Computed values

Sb on the Cd site in sphalerite-type CdTe was studied in r2SCAN+rVV10, where its dNN(Sb–Te) at q = 0 equals 2.93 Å and its displacement of Sb from the lattice site in charge state 0 equals 0.96 Å.
Within ωB97M-V/SMD//B3LYP-D4 with no outer waters, aqueous [Ge(C9H6NO)(OH)5]²⁻ (octahedral, singlet, ligand bound by 1 phenolic O; ligand, in any protonation state: 8-hydroxyquinolinate) is found to have a Wiberg bond index between Ge and the ligand's phenolic O of 0.41, a WBI_min(Ge–OH) of 0.55 and a highest WBI among the Ge–OH bonds of 0.59.
The band of the S-C stretch of CH3 bonded to S (mixed with the skeletal bend at S bonded to C and three O; one mode per cell) at the reacting site after the step OH* + MeSO3H → O3SMe* + H2O on hydroxylated m-HfO2(-111) (2.3 terminal OH and 2.3 μ-OH per nm²) (simulation cell of 1.3 nm²) was studied in DFT (PBEsol) (remark: the product may have lower forms), where its average bond length for the stretching mode equals 1.761 Å.
an O vacancy near the interface of SiO2 on the ±c polar faces of 4H-SiC (3.1 Å into the a-SiO2 from interface 1, (0001) Si face of 4H-SiC in contact with SiO2) was studied in DFT (r2SCAN) (remark: one site in one model; one charge is only metastable; the same calculation in HSE06 missed its lab check), where its ε(+1/0) − E_VBM, 4H-SiC equals -0.31 eV.
Within detailed balance with unit sticking on optB88-vdW//rev-vdW-DF2, Al(C2H5)2(MeCp) adsorbed on Al-terminated D023-ZrAl3(110) (remark: the same calculation in rev-vdW-DF2 missed its lab check on binding energies; some starts fell apart, so it may be short-lived) is found to have a common logarithm of the desorption rate coefficient k_des in s⁻¹ at 200 °C of 5.0, a common logarithm of the desorption rate coefficient k_des in s⁻¹ at 300 °C of 7.3 and a common logarithm of the desorption rate coefficient k_des in s⁻¹ at 400 °C of 8.8.
a shorted capacitor of wurtzite Al0.86B0.14N (0001) between Si-ended NiSi2(111) electrodes (8 cation planes thick, ordered alloy with zigzag chains of the rarer cation, fluorite-type NiSi2 strained to fit the film, abrupt single-domain model) was studied in r2SCAN+rVV10 (remark: this method missed its lab check; the electrode is strained by up to 5.8%; an electrode reconstructed; includes any change in the interface's bonding), where its Φn(P away from electrode) − Φn(P toward electrode) equals -0.71 eV and its eff. screening length equals -0.022 Å.
Within rev-vdW-DF2, the band of the O-H stretch of OH bonded to Ga (one mode per cell) at the reacting site before the step O-ZrCl3* + H2O → O-ZrCl2(OH)* + HCl (earlier: ZrCl4 binds at O-H and loses Cl as HCl) on amorphous InGaZnO4 surface carrying 6.9 × 10¹⁴ OH/cm² (simulation cell of 1.2 nm²) (remark: such values missed their lab check in r2SCAN+rVV10; one small patch, and a learned potential made the glass; other bonds also changed, which the equation doesn't show) is found to have a harmonic frequency of 3665 1/cm.
a shorted capacitor of polar (Pca21) Hf0.5Zr0.5O2 (001) between W(110) electrodes (8 cation planes thick, ordered alloy, bcc W strained to fit the film, abrupt single-domain model, polarization counted from cubic fluorite, with Mo in place of all the outermost cations and 1 O added for each outermost cation at its top interface, polarized toward the top interface) was studied in HSE06 band edges on the r2SCAN+rVV10 line-up (remark: this method missed its lab check), where its φBn at the interface where P points from the electrode into the film equals 2.01 eV, its Φn (P pointing toward the interface) equals 2.65 eV, its hole Schottky barrier height with polarization pointing away from the interface equals 3.78 eV and its φBp at the interface where P points from the film into the electrode equals 3.14 eV.
the third transition state of Si-Sn bond oxidation in a SiF3-SnH3 cluster representing SiGeSn, by H2O2 in water (3 further explicit waters, etchant at 1 mol/L, multistep oxidation; at this point: Sn-O forms, Si-Sn breaks, O-O breaks and H transfer) was studied in ωB97M-V/SMD//B3LYP-D4, where its Wiberg bond index of the Si–Sn bond to the leaving group equals 0.68, its IAO charge on the central Si atom equals 1.68 e and its q_IAO(leaving Sn) equals 0.34 e.
Within DD-r2SCAN, the P–vacancy complex (P_{Si}–Va_{N}) in β-Si3N4 (P63/m, No. 176) (3-fold Si-coordinated N site, mean distance 1.74 Å, total magnetic moment 0 μB for q = 0 and 1 μB for q = -1) (remark: one charge is never the lowest (negative U); from an extrapolated curve; such barriers missed their lab check, and real ones can be far lower) is found to have a classical electron capture barrier at charge 0 from the configuration coordinate diagram of 0.34 eV.
Within r2SCAN on r2SCAN+rVV10 geometries, the reaction Si-N + HCl → Si-Cl + H-N of one molecule with one Si-N bond in a-SiCN:H with 21 at.% H (modeled as Si46N32C26H28) (at one 1.71 Å bond picked for a low transition state and as typical, with the attacked Si bonded to 1 H and 3 N, and the leaving N to 1 H and 2 Si at angles of 92° and 131° to the bond) (remark: barely checked against measurements; the glass is a bond-switching model; this glass's gap and easiest reactions may be those of defects; probably about 0.2 eV too low, to judge by coupled cluster on molecules; the highest of 2 saddles; the attacked bond doesn't fully break) is found to have a transition state energy ETS (referenced to the free gas and pristine glass) of -0.11 eV and an ETS − E(lowest state of the molecule beside the bond) of 0.19 eV.
Within r2SCAN ΔSCF on r2SCAN+rVV10 geometries, a C atom (in C2H6, which has no bond to the surface; bonded to 3 H and C; one of 2 alike) of reacted InMe3 (split into CH3ClIn (with Cl from the slab, on Si) and C2H6 (with no bond to the surface)) on chlorine-passivated Si0.5Ge0.5(100)-2×1 surface (one Cl on each dimer atom) (areal coverage of 0.82 per square nanometer) (remark: its lab check passed, but had no case like this; one random arrangement of the alloy; other products may be lower) is found to have a C 1s BE (vs. E_vac of the adsorbate-free surface, one-point calibration to experiment) of 289.70 eV.
Within r2SCAN+rVV10//rev-vdW-DF2, chlorine loss from adsorbed MoCl4 (MoCl4* → MoCl3* + Cl*) on the Mo/Si-terminated (110) slab of tetragonal MoSi2 (remark: the same calculation in rev-vdW-DF2 missed its lab check) is found to have an activation energy from the adsorbed reactant of 0.59 eV and an apparent activation energy relative to the gas-phase reactant of -4.49 eV.
Vanadium on the Al site in zinc blende AlSb was studied in r2SCAN+rVV10 with HSE06 band edges (remark: spin-orbit coupling matters here, and is left out; less sure for a partly filled d or f shell; this method missed its lab check), where its (-/0) thermodynamic transition level above the valence band edge equals 1.22 eV and its (-/0) thermodynamic transition level below the conduction band edge equals 0.54 eV.
Within ωB97M-V//ωB97X-D3(BJ), the gas-phase dissociative electron attachment e⁻ + Al(OH)(Me-amd)2 → Al(Me-amd)2 + OH⁻ (Me-amd: N,N'-dimethylacetamidinato) (remark: not checked against measurements) is found to have a thermodynamic threshold energy at 0 K of 4.08 eV.
A surface O atom (bonded to 3 La, and to C of the adsorbate; 0.3 Å below the adsorbate-free surface's top heavy atom) beside intact adsorbed acetylacetone (enol) on hydroxylated hexagonal La2O3(0001) with a surface OH concentration of 10.0 × 10¹⁴ cm⁻² (areal coverage of 0.83 per square nanometer) was studied in PBEsol ΔSCF on r2SCAN+rVV10 geometries (remark: its lab check passed, but had no case like this; one of several forms of this termination; the surface is metastable, as it has a lower form; at best metastable, as a reacted form is lower; a bond of the surface opens; a little less sure, as it converged slowly), where its O 1s BE (vs. E_vac of the adsorbate-free surface, one-point calibration to experiment) equals 534.08 eV.
Within r2SCAN on r2SCAN+rVV10 geometries, the reaction Ta-N + NH3 → Ta-NH2 + H-N of one molecule with one Ta-N bond in amorphous Ta3N5 (at one 2.2 Å bond picked for a low transition state and for a low product, with the attacked Ta bonded to 6 N, and the leaving N to 3 Ta at angles of 94° and 172° to the bond) (remark: barely checked against measurements; a learned potential made the glass; other bonds change too; probably about 0.2 eV too low, to judge by coupled cluster on molecules; the search is unsure in glasses with a metal; next to no barrier is left with zero-point energy; the attacked bond doesn't fully break) is found to have an ETS − E(lowest state of the molecule beside the bond) of 0.04 eV.
Within r2SCAN ΔSCF, a Ga atom (neighbours O at 1.82, 1.87 and 1.92 Å; H at 1.62 Å; nearest metal In at 2.96 Å; 1.62 Å from the defect) at an O vacancy holding one H (charge +1; as H on metal; the missing O was bonded to 3 In and 1 Ga; nearest metals Ga at 1.7 Å, In at 2.4 Å, In at 2.4 Å, In at 2.8 Å and Zn at 3.5 Å) in non-crystalline In–Ga–Zn oxide with [In]:[Ga]:[Zn] = 5:1:6 (remark: not checked against measurements; a learned potential made the glass; without the cell's charged background, about 0.2 eV higher per unit of positive charge) is found to have a Ga 2p core-level shift (CLS) from the mean Ga binding energy in the pristine film of -0.08 eV.
Within r2SCAN+rVV10, a bilayer of SnSSe (S-Sn-Se from the bottom) sliding from AbC AbC to AbC BcA stacking (site order: bottom to top, uppercase = anion) is found to have an a (fixed at the monolayer value) of 3.736 Å.
An O atom (bonded to 1 In and 2 Ga; 3.89 Å from the defect) at interstitial H (charge +1; as a hydroxyl; nearest metals Zn at 2.2 Å, Zn at 2.6 Å, Ga at 2.7 Å, Ga at 2.8 Å and In at 2.9 Å) in non-crystalline In–Ga–Zn oxide with [In]:[Ga]:[Zn] = 1:2:1 was studied in DFT (r2SCAN) (remark: such values missed their lab check; a learned potential made the glass), where its ¹⁷O NMR quadrupolar coupling parameter C_Q equals 6.03 MHz and its EFG asymmetry parameter η equals 0.70.
Within RPBE, B at the coincidence interface of Rh(111) with O-terminated α-quartz SiO2(0001) (one solute atom per 0.81 nm², matched at 13:4 surface cells, rotated by 13.9°, SiO2 strained by -1.5% and -1.5%) (remark: the same calculation in r2SCAN missed its lab check; an idealized interface, with no sites tried inside the SiO2; a lower, rearranged form isn't counted; the fracture surfaces are metastable; the bare oxygen-rich face may have a lower form) is found to have a free-surface minus interface segregation energy per solute atom (Rice-Wang, negative = embrittling), with the solute on the Rh fracture surface of 1.88 eV.
the gas-phase reaction SiH3N(CH3)2 + H2O2 → SiH3OOH + HN(CH3)2 was studied in r2SCAN-D4//ωB97X-D3(BJ), where its molar reaction enthalpy ΔrH at T = 298 K equals -34.4 kJ mol⁻¹.
Within optB88-vdW//rev-vdW-DF2, the splitting of adsorbed Al(C2H5)2Cp into adsorbed Al(C2H5)2 and adsorbed cyclopentadienyl on Al/Ru-terminated RuAl(110) (remark: the same calculation in rev-vdW-DF2 missed its lab check; an adsorbate's ring lies on the surface, and has nearly left its metal) is found to have an activation energy from the adsorbed reactant of 0.23 eV.
Within DFT (r2SCAN), the O_N substitutional defect at the Σ5 (210)[001] STGB in B1-type TiN (solute on the N site 1.0 Å away from the interface plane, boundary area of 0.80 nm² per solute atom) (remark: not checked against measurements) is found to have an impurity segregation energy with respect to a substitutional lattice site in bulk TiN (negative if bound) of -0.30 eV.